First-principles data

[DFT-r2SCAN] non-crystalline In-Ga oxide of metal composition In:Ga = 1:1, H atom (of a hydroxyl; nearest O at 0.980 and 1.80 Å; its O has Ga at 1.89 Å (which has 3 O), In at 2.16 Å (7 O)) at an O vacancy holding two H (charge +2; as one H on metal and a hydroxyl; the missing O was bonded to 1 In and 2 Ga; nearest metals Ga at 1.6 Å, In at 2.1 Å, Ga at 2.7 Å, Ga at 3.0 Å and In at 3.2 Å) (remark: such values missed their lab check, which had only other elements; a learned potential made the glass): C_Q (e²qQ/h) of ²H = 0.249 MHz, asymmetry parameter η of the electric field gradient tensor = 0.06
[DFT-r2SCAN] non-crystalline In-Zn oxide of metal composition In:Zn = 2:1, H atom (neighbours Zn at 1.74 Å (which has 3 O), In at 1.90 Å (5 O); nearest O at 2.46 and 2.48 Å) at an O vacancy holding one H (charge -1; as H on metal; the missing O was bonded to 3 In and 1 Zn; nearest metals Zn at 1.8 Å, In at 1.8 Å, In at 2.2 Å, Zn at 2.9 Å and In at 3.2 Å) (remark: such values missed their lab check, which had only other elements; a learned potential made the glass; it may ionize in a larger cell; metals trap two of the electrons, and in HSE06 such forms are almost never as stable as charge +1): C_Q (e²qQ/h) of ²H = 0.052 MHz, asymmetry parameter η of the electric field gradient tensor = 0.39